Q: What does r²SCAN give for LaY<sub>2</sub>Pd<sub>9</sub> (P4/mmm, tetragonal)?
A: The ε″ (interband, 3 eV) is 21 and the ε″ (interband, 5 eV) is 11.

Task: estimate the r²SCAN result for CaCu (Cmcm, orthorhombic).
Answer: ε″ (interband, 0.5 eV) 39, ε″ (interband, 0.75 eV) 41, ε″ (interband, 1 eV) 27, ε″ (interband, 1.25 eV) 15, ε″ (interband, 1.5 eV) 13 and ε″ (interband, 2 eV) 12

Q: What does r²SCAN give for LaZn11Ga (C2/m)?
A: The ε″ (interband, 0.5 eV) is 56, the ε″ (interband, 0.75 eV) is 41, the ε″ (interband, 1 eV) is 42, the ε″ (interband, 1.25 eV) is 47, the ε″ (interband, 1.5 eV) is 57 and the ε″ (interband, 2 eV) is 44.

Task: estimate the r²SCAN result for CaRh2GaGe (I4mm).
Answer: ε″ (interband, 0.5 eV) 37, ε″ (interband, 0.75 eV) 19, ε″ (interband, 1 eV) 14, ε″ (interband, 1.25 eV) 16, ε″ (interband, 1.5 eV) 25 and ε″ (interband, 2 eV) 17

Task: estimate the r²SCAN result for Fe<sub>4</sub>CoPtSi<sub>2</sub> (P-4m2, tetragonal).
Answer: ε″ (interband, 0.5 eV) 20, ε″ (interband, 0.75 eV) 12, ε″ (interband, 1 eV) 15, ε″ (interband, 1.25 eV) 21, ε″ (interband, 1.5 eV) 28 and ε″ (interband, 2 eV) 20

Task: estimate the r²SCAN result for Pd<sub>3</sub>Bi (P6<sub>3</sub>/mmc, hexagonal).
Answer: ε″ (interband, 0.5 eV) 47, ε″ (interband, 0.75 eV) 54, ε″ (interband, 1 eV) 38, ε″ (interband, 1.25 eV) 26, ε″ (interband, 1.5 eV) 33 and ε″ (interband, 2 eV) 23

Q: What does r²SCAN give for Y<sub>3</sub>PdPt<sub>2</sub>Sn<sub>3</sub> (P-62m, hexagonal)?
A: The ε″ (interband, 0.5 eV) is 9.9, the ε″ (interband, 0.75 eV) is 14, the ε″ (interband, 1 eV) is 33, the ε″ (interband, 1.25 eV) is 28, the ε″ (interband, 1.5 eV) is 29 and the ε″ (interband, 2 eV) is 24.

Task: estimate the r²SCAN result for ZrRhGe (Pnma, orthorhombic).
Answer: ε″ (interband, 3 eV) 16 and ε″ (interband, 5 eV) 10

Q: What does r²SCAN give for Sc<sub>4</sub>Rh<sub>2</sub>PdSn (R-3m, rhombohedral)?
A: The ε″ (interband, 0.5 eV) is 91, the ε″ (interband, 0.75 eV) is 54, the ε″ (interband, 1 eV) is 27, the ε″ (interband, 1.25 eV) is 16, the ε″ (interband, 1.5 eV) is 11 and the ε″ (interband, 2 eV) is 6.6.

Task: estimate the r²SCAN result for Au<sub>2</sub>HfGa (I4/mmm, tetragonal).
Answer: ε″ (interband, 0.5 eV) 28, ε″ (interband, 0.75 eV) 31, ε″ (interband, 1 eV) 39, ε″ (interband, 1.25 eV) 40, ε″ (interband, 1.5 eV) 32 and ε″ (interband, 2 eV) 21

Task: estimate the r²SCAN result for TaPdGe (Pnma, orthorhombic).
Answer: ε″ (interband, 0.5 eV) 50, ε″ (interband, 0.75 eV) 32, ε″ (interband, 1 eV) 23, ε″ (interband, 1.25 eV) 21, ε″ (interband, 1.5 eV) 25 and ε″ (interband, 2 eV) 20

Q: What does r²SCAN give for Y<sub>5</sub>RuAu<sub>2</sub> (Pbam, orthorhombic)?
A: The ε″ (interband, 3 eV) is 12 and the ε″ (interband, 5 eV) is 7.3.

Task: estimate the r²SCAN result for Ca<sub>4</sub>In<sub>2</sub>N (I4<sub>1</sub>/amd, tetragonal).
Answer: ε″ (interband, 3 eV) 12 and ε″ (interband, 5 eV) 4.6

Q: What does r²SCAN give for AlHf<sub>3</sub>N<sub>2</sub> (P6<sub>3</sub>/mmc, hexagonal)?
A: The ε″ (interband, 3 eV) is 12 and the ε″ (interband, 5 eV) is 5.5.

Task: estimate the r²SCAN result for SrMg<sub>9</sub>Al<sub>2</sub> (I4<sub>1</sub>/amd, tetragonal).
Answer: ε″ (interband, 0.5 eV) 89, ε″ (interband, 0.75 eV) 81, ε″ (interband, 1 eV) 76, ε″ (interband, 1.25 eV) 60, ε″ (interband, 1.5 eV) 43 and ε″ (interband, 2 eV) 23

Q: What does r2SCAN+rVV10 give for AuGaTe<sub>2</sub> (Ibam, orthorhombic)?
A: The ε″ (interband, 3 eV) is 12 and the ε″ (interband, 5 eV) is 10.

Q: What does r²SCAN give for Y<sub>3</sub>Rh<sub>2</sub>IrSn<sub>3</sub> (P-62m, hexagonal)?
A: The ε″ (interband, 0.5 eV) is 35, the ε″ (interband, 0.75 eV) is 19, the ε″ (interband, 1 eV) is 21, the ε″ (interband, 1.25 eV) is 18, the ε″ (interband, 1.5 eV) is 22 and the ε″ (interband, 2 eV) is 17.

Task: estimate the r²SCAN result for FeIr<sub>3</sub>Al<sub>2</sub> (P4/mmm, tetragonal).
Answer: ε″ (interband, 3 eV) 19 and ε″ (interband, 5 eV) 7.9

Q: What does r²SCAN give for iridium monoboride (P6<sub>3</sub>/mmc, hexagonal)?
A: The ε″ (interband, 0.5 eV) is 11, the ε″ (interband, 0.75 eV) is 29, the ε″ (interband, 1 eV) is 32, the ε″ (interband, 1.25 eV) is 27, the ε″ (interband, 1.5 eV) is 20 and the ε″ (interband, 2 eV) is 14.

Q: What does r²SCAN give for Ca<sub>3</sub>Pd<sub>3</sub>In (Cmcm, orthorhombic)?
A: The ε″ (interband, 0.5 eV) is 87, the ε″ (interband, 0.75 eV) is 59, the ε″ (interband, 1 eV) is 34, the ε″ (interband, 1.25 eV) is 19, the ε″ (interband, 1.5 eV) is 13 and the ε″ (interband, 2 eV) is 6.8.

Task: estimate the r²SCAN result for HfRhCu<sub>2</sub> (I4/mmm, tetragonal).
Answer: ε″ (interband, 0.5 eV) 20, ε″ (interband, 0.75 eV) 7.5, ε″ (interband, 1 eV) 5.0, ε″ (interband, 1.25 eV) 6.9, ε″ (interband, 1.5 eV) 9.8 and ε″ (interband, 2 eV) 20

Task: estimate the r²SCAN result for AgAl<sub>8</sub> (I4/mmm, tetragonal).
Answer: ε″ (interband, 0.5 eV) 217, ε″ (interband, 0.75 eV) 144, ε″ (interband, 1 eV) 61, ε″ (interband, 1.25 eV) 33, ε″ (interband, 1.5 eV) 26 and ε″ (interband, 2 eV) 28

Task: estimate the r²SCAN result for LaMgNiAl (Cmc2<sub>1</sub>, orthorhombic).
Answer: ε″ (interband, 3 eV) 14 and ε″ (interband, 5 eV) 6.1

Task: estimate the r²SCAN result for HfGa<sub>2</sub>Al<sub>8</sub> (Immm, orthorhombic).
Answer: ε″ (interband, 0.5 eV) 111, ε″ (interband, 0.75 eV) 94, ε″ (interband, 1 eV) 64, ε″ (interband, 1.25 eV) 51, ε″ (interband, 1.5 eV) 43 and ε″ (interband, 2 eV) 35

Q: What does r²SCAN give for ZrTi<sub>2</sub>TaN<sub>4</sub> (P2/m, monoclinic)?
A: The ε″ (interband, 0.5 eV) is 62, the ε″ (interband, 0.75 eV) is 16, the ε″ (interband, 1 eV) is 8.0, the ε″ (interband, 1.25 eV) is 5.4, the ε″ (interband, 1.5 eV) is 4.4 and the ε″ (interband, 2 eV) is 2.5.

Task: estimate the r²SCAN result for Pt2FeAl (Pmmn).
Answer: ε″ (interband, 0.5 eV) 27, ε″ (interband, 0.75 eV) 43, ε″ (interband, 1 eV) 44, ε″ (interband, 1.25 eV) 40, ε″ (interband, 1.5 eV) 31 and ε″ (interband, 2 eV) 23

Task: estimate the r²SCAN result for Zr3GeN2 (P63/mmc).
Answer: ε″ (interband, 0.5 eV) 61, ε″ (interband, 0.75 eV) 48, ε″ (interband, 1 eV) 41, ε″ (interband, 1.25 eV) 41, ε″ (interband, 1.5 eV) 43 and ε″ (interband, 2 eV) 22

Q: What does r²SCAN give for MgPdZn<sub>2</sub> (Pmmn, orthorhombic)?
A: The ε″ (interband, 0.5 eV) is 40, the ε″ (interband, 0.75 eV) is 53, the ε″ (interband, 1 eV) is 26, the ε″ (interband, 1.25 eV) is 25, the ε″ (interband, 1.5 eV) is 25 and the ε″ (interband, 2 eV) is 9.9.

Task: estimate the r²SCAN result for Ca<sub>3</sub>Au<sub>4</sub>Al<sub>7</sub> (C2/m, monoclinic).
Answer: ε″ (interband, 0.5 eV) 68, ε″ (interband, 0.75 eV) 70, ε″ (interband, 1 eV) 56, ε″ (interband, 1.25 eV) 41, ε″ (interband, 1.5 eV) 30 and ε″ (interband, 2 eV) 20

Task: estimate the r²SCAN result for Ti<sub>5</sub>Ru<sub>6</sub>Sb (Immm, orthorhombic).
Answer: ε″ (interband, 0.5 eV) 17, ε″ (interband, 0.75 eV) 15, ε″ (interband, 1 eV) 17, ε″ (interband, 1.25 eV) 20, ε″ (interband, 1.5 eV) 34 and ε″ (interband, 2 eV) 29

Task: estimate the r²SCAN result for VSi (P2<sub>1</sub>3, cubic).
Answer: ε″ (interband, 3 eV) 14 and ε″ (interband, 5 eV) 9.9

Task: estimate the r²SCAN result for Ni<sub>7</sub>As<sub>2</sub>Te (I4/mmm, tetragonal).
Answer: ε″ (interband, 0.5 eV) 106, ε″ (interband, 0.75 eV) 35, ε″ (interband, 1 eV) 28, ε″ (interband, 1.25 eV) 22, ε″ (interband, 1.5 eV) 19 and ε″ (interband, 2 eV) 15